First-principles data

According to r2SCAN, a monoclinic Cr1 Mn1 Si2(102) slab in P21 has a work function of 4.4 eV.
At the r2SCAN level, the (101) surface of C54 TiGe2 in Fddd shows a work function of 4.3 eV.